Computed values

A surface Al atom (bonded to F and 4 O, and to S of the adsorbate; 1.7 Å below the adsorbate-free surface's top heavy atom) beside intact adsorbed EtSH on amorphous Al2O3 with 7.2 F per nm² (coverage 0.90 per nm²) was studied in r²SCAN+rVV10 (remark: one small patch, and a learned potential made the glass; the surface is metastable, as it has a lower form; a bond of the surface opens), where its bond length Al-F equals 1.82 Å, its shortest bond length Al-O equals 1.84 Å, its longest bond length Al-O equals 2.12 Å and its bond length Al-S (to the adsorbate) equals 2.44 Å.